Simulation summary

At the DFT-PBE level, Ti₃V₃C₂N₄ (C2/m, #12) (+2.4% biaxial strain in the (001) plane, other dimensions held) shows a density of states within about 0.4 eV of the Fermi level of 0.533 states/eV per atom, an energy relative to the unstrained cell of 19.81 meV/atom and a mean in-plane stress, positive in tension of 13.49 GPa.

According to PET-OMat-S+D3(BJ) (machine-learned potential), InGa₃P₄ (P-4m2, #115) (on the lattice of InGa3As4) has a shear modulus (Hill average) of 38.90 GPa, a Young's modulus (Hill average) of 88.48 GPa, an elastic constant C11 of 96.57 GPa, an elastic constant C12 of 3.10 GPa, an elastic constant C13 of 21.52 GPa and an elastic constant C33 of 80.65 GPa.